First-principles data

[GGA-PBEsol] Cr2ZnN [P6_3/mmc, #194]: elastic constant C33 = 343.0 GPa, elastic constant C44 = 122.3 GPa, ν_H = 0.250, v_L (polycrystal) = 6.498 km s⁻¹, polycrystalline shear wave velocity = 3.751 km s⁻¹, elastic Debye temperature θ_D = 566.5 K